Calculated properties

the gas-phase oxidative addition NbHCp2 + H2 → NbH3Cp2; collision theory for hard spheres 5 Å across (remark: not checked against measurements; no saddle was found, and the real rate may be far lower; the pair may lose H2 instead; needs a change of spin, so may be far slower; may be far slower at low pressure); upper limit on log10 of the high-pressure limiting rate coefficient in cm³ molecule⁻¹ s⁻¹ for the singlet channel at 100 °C: -8.8; upper limit on log10 of the high-pressure limiting rate coefficient in cm³ molecule⁻¹ s⁻¹ for the singlet channel at 200 °C: -8.8; upper limit on log10 of the high-pressure limiting rate coefficient in cm³ molecule⁻¹ s⁻¹ for the singlet channel at 300 °C: -8.7; upper limit on log10 of the high-pressure limiting rate coefficient in cm³ molecule⁻¹ s⁻¹ for the singlet channel at 400 °C: -8.7
α-quartz SiO₂, pair made of substitutional P on the Si site and substitutional Sn on the Si site, charge 0, spin 1/2, about C1 symmetry, nucleus: Si with 4 O at 1.59 to 1.63 Å, 3.34 Å from the atom with the most spin; HSE; ∫(ρ↑ − ρ↓) dV over the atom's Voronoi cell: 0.004 electrons; s-projected spin magnetization within the atom's PAW sphere: 0.002 electrons; atomic p spin population ρp (PAW sphere): 0.002 electrons; integrated d spin density inside the atomic PAW sphere: 0.001 electrons
tetragonal Al3 Hf1 (I4/mmm), isolated 1.88 nm thick (101) slab, Al3Ti-type (D022), 21 atomic planes, Al termination on both sides, truncated 0.90 Å above the next Al layer, 300 K, transport direction [010]; r²SCAN (remark: not checked against measurements; partly reconstructed from the ideal cut); ballistic conductance per width G/W at -0.2 eV relative to the Fermi level: 11.0 G₀/nm; ballistic conductance per width G/W at -0.1 eV relative to the Fermi level: 10.6 G₀/nm; ballistic conductance per width G/W at +0.1 eV relative to the Fermi level: 9.03 G₀/nm; ballistic conductance per width G/W at +0.2 eV relative to the Fermi level: 8.68 G₀/nm
clean Si(100) p(2×2) with buckled dimers, reaction AlCl3 → AlCl2* + Cl* (dissociative adsorption), slab area 1.18 nm² per cell; rev-vdW-DF2//r2SCAN+rVV10 (remark: r2SCAN+rVV10 missed its lab check on barriers; a lower path may exist; the saddle may be that of another motion); activation energy from the adsorbed state: 0.42 eV; energy of the transition state with respect to the infinitely separated reactants: -1.65 eV; reverse barrier: 0.29 eV
β-Si₃N₄ (0001) with surface densities of 6.0 nm⁻² for OH and 6.0 nm⁻² for NH, surface O atom (bonded to H and Si, and to Al of the adsorbate; donating an H bond to N; 0.1 Å below the adsorbate-free surface's top heavy atom) beside intact adsorbed AlEt3, surface concentration Γ = 0.67 nm⁻²; r2SCAN+rVV10 (remark: the surface is metastable, as it has a lower form); d(O–H): 1.01 Å; d(O–Si): 1.66 Å; substrate–adsorbate bond distance d(O–Al): 1.98 Å; H···N distance of the donated hydrogen bond: 1.67 Å
thermal ALD of CoSi2 on Si-terminated CoSi2(111) from CoCp(CO)2, then SiHCl3, then H2, doses: 10 Pa for 2 s then 100 Pa for 10 s then 100 Pa for 10 s, with 5 s purges; a mean-field microkinetic model on r2SCAN+rVV10//rev-vdW-DF2 (worse than guessing on published processes) (remark: this model missed its lab check; growth from the precursor alone may be false; the model has no sink for the precursor's carbon, so any that stays limits growth; saturation is unsure, as dense layers rebuild the surface; self-limited growth, off the film's composition, with solid C favoured); net number of Co atoms deposited per unit area per cycle at 300 °C: 0.70 atoms/nm²; net number of Si atoms deposited per unit area per cycle at 300 °C: 0.70 atoms/nm²; net number of Co atoms deposited per unit area per cycle at 400 °C: 2.9 atoms/nm²; net number of Si atoms deposited per unit area per cycle at 400 °C: 2.8 atoms/nm²
reaction Hf(cyclo[CCHCHCHCH])CpCl* → Hf(cyclo[CCHCHCHCH])(Cp)* + Cl* on Hf/N-terminated HfN(100); r2SCAN+rVV10//rev-vdW-DF2 (remark: the same calculation in rev-vdW-DF2 missed its lab check); intrinsic activation energy of the surface step, from the adsorbed reactant: 0.95 eV
HCHO* dissociation to CH₂* and O* on Ir(111) with 1.9 preadsorbed methylcyclopentadienyl groups per nm², cell cross-section 1.61 nm^2; RPBE//rev-vdW-DF2 (remark: the clean surface's cell may differ in width); transition-state energy relative to that on the clean surface, both referenced to the gas phase: 0.25 eV
amorphous In-Ga oxide (In:Ga = 1:5), Ga atom (neighbours O at 1.81, 1.87 and 1.88 Å; H at 1.62 Å; nearest metal Ga at 3.09 Å; 1.62 Å from the defect) at an O vacancy holding two H (charge +2; as one H on metal and a hydroxyl; the missing O was bonded to 1 In and 2 Ga; nearest metals Ga at 1.8 Å, Ga at 1.9 Å, In at 2.5 Å, Ga at 3.2 Å and Ga at 3.6 Å); LAK on r2SCAN geometries (remark: such values missed their lab check; a learned potential made the glass); ⁷¹Ga quadrupole coupling constant (C_Q): 14.5 MHz; EFG asymmetry parameter η: 0.88
a-GaZnO (Ga:Zn = 2:1), Ga atom (bonded to 4 O at 1.80 to 1.91 Å), defect-free, melt-quenched sample 3; r2SCAN with semicore states (remark: such values missed their lab check; a learned potential made the glass); ⁷¹Ga quadrupole coupling constant (C_Q): -22.0 MHz
near-interface Ga dangling bond (N3 backbonds) + SH, SiO₂ on polar Al₀.₂₅Ga₀.₇₅N, 0.6 Å deep in Al₀.₂₅Ga₀.₇₅N, measured from interface 1, its cation face (0001) adjoining SiO₂; r²SCAN (remark: one site in one model; the passivant also bonds to other atoms; its depth differs with its charge; this method missed its lab check); S–H bond length in charge state 0: 1.361 Å; ν̃_harm(S-H), charge state 0: 2412 cm⁻¹; anharmonic ν(S-H), q = 0: 2228 cm⁻¹; harmonic ω(S-D) at charge state 0: 1732 cm⁻¹; anharmonic S-deuterium stretching vibrational frequency in the 0 charge state: 1639 cm⁻¹
CdTe (F-43m) at a substitutional Br doping level of 9.0×10²⁰ cm⁻³ (Te-site dopant fraction x = 6.25%), regular array of uncharged dopant atoms, r2SCAN+rVV10-optimized cell of the undoped host, spin-orbit effects omitted; r²SCAN (remark: not checked against measurements); free-electron count per dopant: 1
O interstitial near the amorphous HfO₂/amorphous In₂O₃ interface, at a depth of 5.0 Å in amorphous In₂O₃ from interface 2, bonded to 2 In + 1 O for q = +2 and to 3 In for q = -2; HSE (remark: one site in one model; shallow levels aren't counted; includes a wider rearrangement of the stack; the defect moves or rebonds away from this site; its depth differs with its charge); preferred charge state for a Fermi level at the valence band top of amorphous In₂O₃: 2 e; thermodynamically stable charge state for EF at the a-In₂O₃ CBM: 0.00 e
amorphous In-Zn oxide (In:Zn = 1:5), O atom (bonded to 4 Zn; 1.89 Å from the defect) at an O vacancy (charge +2; the missing O was bonded to 4 Zn; nearest metals Zn at 1.7 Å, Zn at 2.4 Å, Zn at 2.7 Å, Zn at 2.9 Å and In at 3.1 Å); r²SCAN (remark: such values missed their lab check; a learned potential made the glass; includes a lasting rearrangement of the glass); NQCC C_Q for ¹⁷O: 3.10 MHz; EFG asymmetry parameter η: 0.04
wurtzite AlN (P63mc), Zr on Al's site next to interstitial N, charge +1, spin 1/2, about C1 symmetry, nucleus: Zr with 6 N at 2.03 to 2.66 Å, part of the defect, 2.06 Å from the atom with the most spin; PBEsol on HSE06 geometries (remark: the isotropic part lacks core polarization); ⁹¹Zr anisotropic hyperfine coupling constant b (A∥ = a + 2b): -3.14 MHz
hexagonal B2 Ti1 (P6/mmm), vacancy-mediated Pt diffusion, on the Ti sublattice, in a pair with one Ti vacancy; PBEsol on r2SCAN geometries (remark: not checked against measurements; may not be converged with the cell's size); binding energy of the solute–vacancy pair (positive values mean binding): 0.71 eV
(110)-oriented cubic Be1 Te1 surface (F4̄3m), bulk cleaved between layers separated by 2.00 Å, 20.0 Å slab with Be and Te in each outermost layer, after relaxation in the 1×1 cell, Be lying 2.09 Å inward of the outermost atom; r²SCAN; z − z_bulk (z along the outward surface normal): 0.07 Å; in-plane displacement from the bulk position: 0.02 Å; Bader effective charge Q: 1.52 e; nearest Be–Te separation: 2.458 Å
reaction MoH2Cp2* → MoH2(cyclo[CCHCHCHCH])(Cp)* + H* on Si-terminated tetragonal MoSi2(112) precovered with 6.1 Cl per nm², cell cross-section 1.65 nm^2; RPBE//rev-vdW-DF2 (remark: the surface itself rearranges; the layer rearranges into a higher form than its reference, and a lower one may exist; the search may have missed a lower arrangement of the layer; may include a further rebuilding of the surface; it binds differently on the clean surface); transition-state energy relative to that on the clean surface, both referenced to the gas phase: 2.41 eV
amorphous Al₂O₃ on (2̄01) β-Ga₂O₃, O atom (bonded to 1 H at 0.97 Å and 3 Ga at 2.04 to 2.17 Å; bonded to the added H; 0.7 Å into the β-Ga2O3 from the interface) at interstitial H (charge +1; 0.1 Å into the amorphous Al2O3 from the interface) in a stack; HSE (remark: one small model of the interface; the glass has partly ordered); ground-state IAO charge of O: -0.66 e
4H-SiC, pair made of substitutional F on the C site and a missing Si atom, 4H polytype, charge state -2, C1 symmetry, close to Cs; PBEsol at r2SCAN's lattice; bond length r(F–Si) in the defect centre: 1.648 Å
diamond-cubic Ge (Fd-3m), vacancy of Ge next to a vacancy of Ge, net spin 2 μB at charge -2 and 1 μB at charge -3; HSE (remark: the spin is unsure; a lower electronic state was found; less sure for a partly filled level); total mass-weighted distortion ΔQ (-2/-3): 2.48 amu^½ Å; largest atomic displacement between the -2 and -3 charge states: 0.09 Å
tausonite (SrTiO₃), Ag interstitial, chemical potentials referenced to the elemental phases; rev-vdW-DF2 with HSE06 band edges (remark: a lower state may be missing; not checked against measurements); formation energy (EF = Eg/2): 4.74 eV; favoured charge state with the Fermi energy at the middle of the band gap: 1 e
α-AlF3(01-12) at its sixfold site, reaction AlCl2* + F* → Al vacancy + AlFCl2(g) at a top Al atom (originally bonded to 6 F), 1.92 nm² cell; RPBE//r2SCAN+rVV10 (remark: not checked against measurements; a state may be metastable); energy required for desorption of the etch product: 2.14 eV
the reaction Al(iPr-amd)(CH3)* → Al(iPr-amd)* + CH3* on Co(0001), iPr-amd: N,N'-diisopropylacetamidinate; harmonic transition-state theory on rev-vdW-DF2 (remark: this method missed its lab check on barriers); log10(k1/s⁻¹), forward step, T = 200 °C: -3.2; log10(k1/s⁻¹), forward step, T = 300 °C: -0.5; log10(k1/s⁻¹), forward step, T = 400 °C: 1.4; log10(k_rev/s⁻¹) at 300 °C, per site at unit coverages: -4.8